Computed values

## VOCl₃ adsorbed on silanol-terminated α-cristobalite SiO₂(101), 4.9 single (non-geminal) silanols per nm², molecular adsorption, coverage 0.61 nm⁻²
RPBE-D3//r2SCAN+rVV10 results
remark: the same calculation in r2SCAN+rVV10 missed its lab check
binding energy to the surface (negative if bound): -0.30 eV

## SiH3OCH(CH2N(CH3)2)(CH3) adsorbed on Cu(111)
optB88-vdW//rev-vdW-DF2 results
remark: the same calculation in rev-vdW-DF2 missed its lab check; some starts fell apart, so it may be short-lived
ΔE_ads (negative for stable adsorption): -0.75 eV
ΔEf (references: CH₄(g), NH₃(g), H₂O(g), SiH₄(g), H₂(g)): 2.98 eV

## CH₄* on Si-terminated t-WSi₂(112)
RPBE//rev-vdW-DF2 results
remark: the same calculation in rev-vdW-DF2 missed its lab check
ΔE_ads (negative for stable adsorption): 0.07 eV

## SiMe4 adsorbed on bare NiSi(010), in the setting Pnma, whose b is the shortest axis, molecular adsorption, coverage 0.89 nm⁻²
r2SCAN+rVV10 results
remark: not checked against measurements; the thin slab distorts; the surface is metastable, as it has a lower form
binding energy to the surface (negative if bound): -0.52 eV

## H₂S adsorbed on the fluorinated wurtzite ZnO(101̄0) surface with a surface F density of 11.9 nm⁻², molecular adsorption, coverage 0.75 nm⁻²
HSE06-D3//r2SCAN+rVV10 results
remark: not checked against measurements; the surface is metastable, as it has a lower form; a bond of the surface opens
binding energy to the surface (negative if bound): -0.82 eV

## HCl adsorbed on chlorinated α-Al2O3(0001), with 5.1 terminal Cl and 5.1 bridging OH per nm², molecular adsorption, coverage 0.73 nm⁻²
rev-vdW-DF2//r2SCAN+rVV10 results
remark: not checked against measurements
binding energy to the surface (negative if bound): -0.17 eV

## Si(nPr)Cl3 adsorbed on TiN(111), with a full layer of NH in the places of the next N, molecular adsorption, coverage 1.08 nm⁻²
vdW-DF2 results
remark: not checked against measurements; an idealized termination
binding energy to the surface (negative if bound): -0.59 eV

## SiH2(NHtBu)2 adsorbed on Ru(0001), with a full layer of H in fcc hollows, molecular adsorption, coverage 0.63 nm⁻²
r2SCAN+rVV10 results
remark: not checked against measurements; at best metastable, as a reacted form is lower in r2SCAN+rVV10
binding energy to the surface (negative if bound): -0.93 eV

## BF₃ on an AlN(0001) slab with NH₂ on three out of four top Al atoms and NH₃ on the others, molecular adsorption, coverage 1.00 nm⁻²
HSE06-D3//r2SCAN+rVV10 results
remark: not checked against measurements; the slab has an unscreened polarization field
binding energy to the surface (negative if bound): -1.11 eV

## Si₂H₆* on Si-terminated C54-TiSi₂(111)
RPBE//rev-vdW-DF2 results
remark: the same calculation in rev-vdW-DF2 missed its lab check; some starts fell apart, so it may be short-lived
ΔE_ads (negative for stable adsorption): 0.21 eV
formation energy referenced to gas-phase SiH₄ and H₂: 0.33 eV

## NO adsorbed on bare monoclinic ZrO2(-111), coverage 0.75 per nm², intact
ωB97M-V//r2SCAN+rVV10 results
remark: not checked against measurements
binding energy to the surface (negative if bound): -0.43 eV

## PF₃ bound to the silicon-terminated (101̄1) face of hexagonal-phase MoSi₂
optB88-vdW//rev-vdW-DF2 results
remark: the same calculation in rev-vdW-DF2 missed its lab check
ΔE_ads (negative for stable adsorption): -1.04 eV
reaction energy to form it from the gases HF, PH₃ and H₂: -2.58 eV

## CH₄ adsorbed on silicon (100)-(2×1) with one NH₂ and one H on every dimer, the NH₂ groups lined up on the same side of the row, molecular adsorption, coverage 0.85 nm⁻²
ωB97M-V//r2SCAN+rVV10 results
remark: not checked against measurements
binding energy to the surface (negative if bound): -0.14 eV

## CHF₃ on fluorinated rutile TiO₂(110) (5.2 terminal F and 5.2 bridging F per nm²), molecular adsorption, coverage 0.87 nm⁻²
HSE06-D3//r2SCAN+rVV10 results
remark: not checked against measurements; depends on the slab's thickness; the surface is metastable, as it has a lower form
binding energy to the surface (negative if bound): -0.21 eV

## NiCp(NO) adsorbed on Al/Ni-terminated NiAl(110)
RPBE//rev-vdW-DF2 results
remark: the same calculation in rev-vdW-DF2 missed its lab check
ΔE_ads (negative for stable adsorption): -0.57 eV
formation energy referenced to solid Ni and gas-phase CH₄, NH₃, H₂O and H₂: 9.02 eV

## AlCl₃/β-Si₃N₄(0001) (clean surface), molecular adsorption, coverage 0.67 nm⁻²
r2SCAN+rVV10 results
remark: not checked against measurements; counts from the monomer, though the vapour can be largely dimers; the surface is metastable, as it has a lower form; at best metastable, as a reacted form is lower in r2SCAN+rVV10
binding energy to the surface (negative if bound): -4.21 eV